Simulation summary

According to r²SCAN, Pd8AlTe2 (C2/m) has a main component Vzz of the EFG tensor at Al of 1.82 ×10²¹ V/m², an aluminum electric field gradient (EFG) asymmetry parameter of 0.71, a magnitude of CQ(Al) of 6.46 MHz, a highest-frequency Al NQR line of 1.79 MHz, a main component Vzz of the EFG tensor at Te of 3.80 ×10²¹ V/m² and a tellurium electric field gradient (EFG) asymmetry parameter of 0.51.
At the r²SCAN level, Ag4AlMg (#38) shows a main component Vzz of the EFG tensor at Mg of -0.27 ×10²¹ V/m², a magnesium electric field gradient (EFG) asymmetry parameter of 0.25, a magnitude of CQ(Mg) of 1.29 MHz, a highest-frequency Mg NQR line of 0.383 MHz, a main component Vzz of the EFG tensor at Al of 0.36 ×10²¹ V/m² and an aluminum electric field gradient (EFG) asymmetry parameter of 0.32.
At the r²SCAN level, Al4CrHf (#51) shows a main component Vzz of the EFG tensor at Hf of 16.2 ×10²¹ V/m², a hafnium electric field gradient (EFG) asymmetry parameter of 0.96, a magnitude of CQ(Hf) of 1323 MHz, a highest-frequency Hf NQR line of 255 MHz, a main component Vzz of the EFG tensor at Cr of -1.06 ×10²¹ V/m² and a chromium electric field gradient (EFG) asymmetry parameter of 0.92.
According to r²SCAN, NbRhPt4 (Cmmm) has a main component Vzz of the EFG tensor at Nb of -2.41 ×10²¹ V/m², a niobium electric field gradient (EFG) asymmetry parameter of 0.43, a magnitude of CQ(Nb) of 18.7 MHz, a highest-frequency Nb NQR line of 3.07 MHz, a main component Vzz of the EFG tensor at Rh of -5.37 ×10²¹ V/m² and a rhodium electric field gradient (EFG) asymmetry parameter of 0.09.
At the r²SCAN level, Co3LaSn2 (#194) shows a main component Vzz of the EFG tensor at La of -1.46 ×10²¹ V/m², a lanthanum electric field gradient (EFG) asymmetry parameter of 0.00, a magnitude of CQ(La) of 7.28 MHz, a highest-frequency La NQR line of 1.56 MHz, a main component Vzz of the EFG tensor at Sn of -4.93 ×10²¹ V/m² and a tin electric field gradient (EFG) asymmetry parameter of 0.00.
At the r²SCAN level, CaPd12 (P6/mmm) shows a main component Vzz of the EFG tensor at Ca of 0.77 ×10²¹ V/m², a calcium electric field gradient (EFG) asymmetry parameter of 0.00, a magnitude of CQ(Ca) of 0.755 MHz and a highest-frequency Ca NQR line of 0.162 MHz.
According to r²SCAN, Mg8Ag6Sn (R-3) has a main component Vzz of the EFG tensor at Ag of 2.99 ×10²¹ V/m², a silver electric field gradient (EFG) asymmetry parameter of 0.55, a main component Vzz of the EFG tensor at Sn of 9.68 ×10²¹ V/m² and a tin electric field gradient (EFG) asymmetry parameter of 0.00.
According to r²SCAN, GdHfN2 (#166) has a main component Vzz of the EFG tensor at Gd of -10.1 ×10²¹ V/m², a gadolinium electric field gradient (EFG) asymmetry parameter of 0.03, a magnitude of CQ(Gd) of 311 MHz, a highest-frequency Gd NQR line of 155 MHz, a main component Vzz of the EFG tensor at Hf of 4.65 ×10²¹ V/m² and a hafnium electric field gradient (EFG) asymmetry parameter of 0.03.
According to r²SCAN, Tl2WO4 (P-3m1) has a main component Vzz of the EFG tensor at W of -4.24 ×10²¹ V/m² and a tungsten electric field gradient (EFG) asymmetry parameter of 0.00.
According to r²SCAN+U, AgCu2O6Te (#15) has a main component Vzz of the EFG tensor at Ag of 8.49 ×10²¹ V/m², a silver electric field gradient (EFG) asymmetry parameter of 0.27, a main component Vzz of the EFG tensor at Cu of -16.4 ×10²¹ V/m², a copper electric field gradient (EFG) asymmetry parameter of 0.38, a magnitude of CQ(Cu) of 87.0 MHz and a highest-frequency Cu NQR line of 44.6 MHz.
According to r²SCAN, BiMgO(AsO4) (P-1) has a main component Vzz of the EFG tensor at Bi of -78.2 ×10²¹ V/m², a bismuth electric field gradient (EFG) asymmetry parameter of 0.41, a magnitude of CQ(Bi) of 798 MHz, a highest-frequency Bi NQR line of 131 MHz, a main component Vzz of the EFG tensor at Mg of 0.85 ×10²¹ V/m² and a magnesium electric field gradient (EFG) asymmetry parameter of 0.19.
At the r²SCAN level, FNbO7Ta2 (#65) shows a main component Vzz of the EFG tensor at Ta of -42.5 ×10²¹ V/m², a tantalum electric field gradient (EFG) asymmetry parameter of 0.83, a magnitude of CQ(Ta) of 3255 MHz, a highest-frequency Ta NQR line of 646 MHz, a main component Vzz of the EFG tensor at Nb of 17.6 ×10²¹ V/m² and a niobium electric field gradient (EFG) asymmetry parameter of 0.70.
According to r²SCAN, TaVSi (P4/nmm) has a main component Vzz of the EFG tensor at Ta of -15.8 ×10²¹ V/m², a tantalum electric field gradient (EFG) asymmetry parameter of 0.00, a magnitude of CQ(Ta) of 1208 MHz, a highest-frequency Ta NQR line of 259 MHz, a main component Vzz of the EFG tensor at V of 1.86 ×10²¹ V/m² and a vanadium electric field gradient (EFG) asymmetry parameter of 0.00.
At the r²SCAN level, NiIr3 (C2/m) shows a main component Vzz of the EFG tensor at Ni of -0.78 ×10²¹ V/m², a nickel electric field gradient (EFG) asymmetry parameter of 0.70, a magnitude of CQ(Ni) of 3.05 MHz and a highest-frequency Ni NQR line of 1.64 MHz.
According to r²SCAN, Cu2FeO9Sr3 (#164) has a main component Vzz of the EFG tensor at Cu of -0.54 ×10²¹ V/m², a copper electric field gradient (EFG) asymmetry parameter of 0.00, a magnitude of CQ(Cu) of 2.88 MHz, a highest-frequency Cu NQR line of 1.44 MHz, a main component Vzz of the EFG tensor at Fe of -0.06 ×10²¹ V/m² and an iron electric field gradient (EFG) asymmetry parameter of 0.00.
At the r²SCAN level, Ni12Si3V (#123) shows a main component Vzz of the EFG tensor at V of 2.03 ×10²¹ V/m², a vanadium electric field gradient (EFG) asymmetry parameter of 0.00, a magnitude of CQ(V) of 2.55 MHz and a highest-frequency V NQR line of 0.547 MHz.